DFT results

| Compound | Space group | System | Theory | Result |
|---|---|---|---|---|
| SnIBr2 | C2/m | under biaxial strain of -3% in the (001) plane, other dimensions fixed | r2SCAN+D3(BJ) | energy relative to the unstrained cell 5.678 meV/atom; mean in-plane stress, positive in tension -0.757 GPa |
| HfZrGa2 | C2 | -3% biaxial strain in the (100) plane | r²SCAN | lattice constant a 20.62 Å; lattice constant b 5.279 Å; lattice constant c 5.279 Å; density 9.459 g/cm³; mean distance to the nearest neighbour 2.598 Å; shortest distance from Hf to its first shell of neighbours 2.738 Å |
| HfZrSi4C6 | Cm | - | SG4 | onset of strong absorption (10 per μm) 2.138 eV; reflectance at 589 nm 37.80 %; refractive index at 589 nm 4.142; extinction coefficient at 589 nm 0.442; refractive index at 193 nm 2.381; extinction coefficient at 193 nm 1.665 |
| HfGeO4 | I4_1/a | (110) plane strained biaxially by +2.4% | HSE06+BSE | reflectance at 589 nm 12.91 %; refractive index at 589 nm 2.122 |